DFT results

crystal & space group & case & method & result & lab value \\
\hline
LuCuCd & P6₃/mmc, no. 194 & - & DFT-r2SCAN & minimum optical phonon frequency ω_min at the Γ point (imaginary modes negative) 67.91 cm-1 & - \\
CaLaIr2Sn2 & P4mm & - & r2SCAN+rVV10+SOC & volume per atom 23.7 Å³ per atom & - \\
dimagnesium silicate (Mg₂SiO₄) & P3̄m1, no. 164 & +2.4% uniaxial strain along [11-20] & r2SCANh & calculated minimum direct energy gap 6.433 eV & unstrained Mg2SiO4 (forsterite, Pnma): band gap = 7.8 eV \\
TiRuAl2 & P4/mmm & - & WC & calculated bandgap 0.00 eV & - \\